* cubic Y2O3, zirconium atom occupying an yttrium lattice site, minimum-energy configuration at every charge state: HSE06 hybrid DFT (remark: not checked against measurements) V_rel (q = 0) -4.9 Å³
* θ-Al2O3, complex of the aluminum vacancy and a gallium atom occupying an aluminum lattice site, in the lowest-energy configuration along its migration path: HSE06 hybrid DFT (remark: a rival form or path lies close; not checked against measurements) relaxation volume in charge state -3 with the Fermi level at the valence band maximum 4.9 Å³, defect relaxation volume in charge state -3 at EF = E_CBM -16.9 Å³
* β-Si3N4, silver atom occupying a silicon lattice site, minimum-energy configuration at every charge state: r2SCAN meta-GGA (remark: not checked against measurements) relaxation volume in charge state -2 with the Fermi level at the valence band maximum 15.0 Å³, defect relaxation volume in charge state -2 at EF = E_CBM 10.4 Å³
* cubic BN, complex of the boron vacancy and an indium atom occupying a boron lattice site, in the lowest-energy configuration along its migration path: HSE06 hybrid DFT (remark: a rival form or path lies close; not checked against measurements) relaxation volume in charge state -3 with the Fermi level at the valence band maximum 18.8 Å³, defect relaxation volume in charge state -3 at EF = E_CBM 17.2 Å³
* rocksalt TiN, cadmium atom occupying a titanium lattice site: r2SCAN meta-GGA (remark: not checked against measurements) V_rel 6.9 Å³, rate of change of formation energy with (001) in-plane biaxial tensile strain -200 meV/%, slope of defect formation energy vs. axial tensile strain, uniaxial stress in the [100] direction -82 meV/%
* A-La2O3, manganese atom occupying a lanthanum lattice site, minimum-energy configuration at every charge state: HSE06 hybrid DFT (remark: not checked against measurements) V_rel (q = 0) -3.9 Å³
* bixbyite In2O3 in Ia-3, C on O's site next to C on O's site, in its lowest form at each charge: HSE06 hybrid DFT (remark: not checked against measurements) relaxation volume in charge state +2 with the Fermi level at the valence band maximum 10.7 Å³, defect relaxation volume in charge state +2 at EF = E_CBM 22.6 Å³, lowest (most negative or least positive) strain derivative of the formation energy among defect orientations, (001) biaxial tension, charge state +2, Fermi level at the valence band maximum -206 meV/%, (dE_f/dε_∥)_max over orientations, (001) biaxial strain, tension positive, q = +2, EF = E_VBM -13 meV/%, strain sensitivity of the defect formation energy under [110] uniaxial tensile stress, signed minimum over orientations (q = +2, Fermi level at VBM) -70 meV/%, upper limit over orientations of the formation energy vs. tensile strain slope, uniaxial stress along [110], charge +2, Fermi energy at the valence band edge 32 meV/%
* monoclinic HfO2 in P21/c, interstitial Zr, in the lowest form on its migration path: DFT (PBEsol) (remark: a rival form or path lies close; not checked against measurements) relaxation volume in charge state +2 with the Fermi level at the valence band maximum 10.1 Å³, defect relaxation volume in charge state +2 at EF = E_CBM 13.1 Å³
* β-Ga2O3 in C2/m, iron atom occupying a gallium lattice site, minimum-energy configuration at every charge state: r2SCAN meta-GGA (remark: the spin is unsure; not checked against measurements) relaxation volume in charge state +1 with the Fermi level at the valence band maximum -1.1 Å³, defect relaxation volume in charge state +1 at EF = E_CBM 6.2 Å³
* theta-Al2Cu in I4/mcm, gallium atom occupying a copper lattice site: r2SCAN meta-GGA (remark: not checked against measurements) V_rel 6.8 Å³, rate of change of formation energy with (001) in-plane biaxial tensile strain -42 meV/%, slope of defect formation energy vs. axial tensile strain, uniaxial stress in the [100] direction -13 meV/%
* cubic diamond (C), complex of a carbon interstitial and a substitutional nitrogen impurity, minimum-energy configuration at every charge state: r2SCAN meta-GGA relaxation volume in charge state +1 with the Fermi level at the valence band maximum 10.0 Å³, defect relaxation volume in charge state +1 at EF = E_CBM 10.9 Å³, lowest (most negative or least positive) strain derivative of the formation energy among defect orientations, (001) biaxial tension, charge state +1, Fermi level at the valence band maximum -741 meV/%, (dE_f/dε_∥)_max over orientations, (001) biaxial strain, tension positive, q = +1, EF = E_VBM -161 meV/%, strain sensitivity of the defect formation energy under [110] uniaxial tensile stress, signed minimum over orientations (q = +1, Fermi level at VBM) -366 meV/%, upper limit over orientations of the formation energy vs. tensile strain slope, uniaxial stress along [110], charge +1, Fermi energy at the valence band edge -63 meV/%
* cubic AlRu in Pm-3m, antimony atom occupying a ruthenium lattice site: r2SCAN meta-GGA relaxation volume in a 216-site supercell 9.2 Å³, shortest defect–Al distance 2.80 Å, Bader charge of the Sb defect atom -0.71 e
* cubic Ta in Im-3m, substitutional lithium impurity: RPBE (remark: the same calculation in PBEsol missed its lab check) V_rel -2.9 Å³, rate of change of formation energy with (110) in-plane biaxial tensile strain 33 meV/%, slope of defect formation energy vs. axial tensile strain, uniaxial stress in the [100] direction 8 meV/%
* Al3Zr in Pm-3m, Zr vacancy: r2SCAN meta-GGA relaxation volume in a 108-site supercell -7.0 Å³
* 3C-SiC, iridium atom occupying a silicon lattice site, minimum-energy configuration at every charge state: DD-r2SCAN (remark: not checked against measurements) V_rel (q = 0) 6.0 Å³, min. slope of formation energy vs. (001) biaxial tensile strain across orientational variants of the defect, charge 0 -146 meV/%, biaxial strain coefficient of the defect formation energy ((001) plane, tensile positive), highest value over all orientations, charge state 0 -63 meV/%, minimum ∂E_form/∂ε over orientations, uniaxial tension along [110] with lateral relaxation, charge state 0 -78 meV/%, dE_f/dε for uniaxial stress ∥ [110] (ε > 0 in tension, q = 0, max. over orientations) -33 meV/%
* diamond cubic Si in Fd-3m, complex of fluorine in an interstitial position and a substitutional arsenic impurity, minimum-energy configuration at every charge state: DD-r2SCAN V_rel (q = 0) 9.8 Å³, formation energy sensitivity to equibiaxial tensile strain in the (001) plane for the defect with charge 0, ∂E_form/∂ε -76 meV/%, minimum ∂E_form/∂ε over orientations, uniaxial tension along [110] with lateral relaxation, charge state 0 -38 meV/%, dE_f/dε for uniaxial stress ∥ [110] (ε > 0 in tension, q = 0, max. over orientations) -34 meV/%
* monoclinic ZrO2 in P21/c, complex of hydrogen in an interstitial position and a chlorine atom occupying an oxygen lattice site, minimum-energy configuration at every charge state: HSE06 hybrid DFT (remark: not checked against measurements) relaxation volume in charge state -1 with the Fermi level at the valence band maximum 7.2 Å³, defect relaxation volume in charge state -1 at EF = E_CBM 7.7 Å³
* periclase (MgO), copper atom occupying a magnesium lattice site, minimum-energy configuration at every charge state: HSE06 hybrid DFT (remark: not checked against measurements) V_rel (q = 0) 0.4 Å³
* cubic Ni3Si in Pm-3m, carbon in an interstitial position, most favorable position, C 6-fold coordinated by Ni: r2SCAN meta-GGA (remark: rough, from a coarse k-mesh) V_rel 9.8 Å³
* hcp Co, substitutional gallium impurity: RPBE (remark: this method missed its lab check) V_rel 2.4 Å³, rate of change of formation energy with (001) in-plane biaxial tensile strain -38 meV/%, slope of defect formation energy vs. axial tensile strain, uniaxial stress in the [100] direction -11 meV/%
* sinoite (Si2N2O), complex of hydrogen in an interstitial position and a boron atom occupying a silicon lattice site, minimum-energy configuration at every charge state: r2SCAN meta-GGA (remark: not checked against measurements) V_rel (q = 0) -2.8 Å³, formation energy sensitivity to equibiaxial tensile strain in the (001) plane for the defect with charge 0, ∂E_form/∂ε -36 meV/%, strain derivative of the defect formation energy under uniaxial tension along [100], charge state 0 -73 meV/%
* Cu in Fm-3m, Zr on Cu's site next to a vacancy of Cu, in the lowest form on its migration path: DFT (PBEsol) (remark: this method missed its lab check) V_rel 5.7 Å³
* cubic GaSb, complex of hydrogen in an interstitial position and hydrogen in an interstitial position, minimum-energy configuration at every charge state: r2SCAN meta-GGA (remark: not checked against measurements) V_rel (q = 0) 7.1 Å³, formation energy sensitivity to equibiaxial tensile strain in the (001) plane for the defect with charge 0, ∂E_form/∂ε -27 meV/%, strain derivative of the defect formation energy under uniaxial tension along [110], charge state 0 -13 meV/%
* low quartz (SiO2), antimony atom occupying a silicon lattice site, minimum-energy configuration at every charge state: r2SCAN meta-GGA (remark: not checked against measurements) V_rel (q = 0) 15.9 Å³